First-principles data

TASK run on an O vacancy with added S near the interface of amorphous SiO2 on amorphous InGaZnO4 (model 2), 1.7 Å into the amorphous SiO2 from interface 1 (remark: one site in one model; one charge is only metastable; the same calculation in HSE06 missed its lab check) finished: transition level above valence band of amorphous InGaZnO4 (+1/0) = -0.14 eV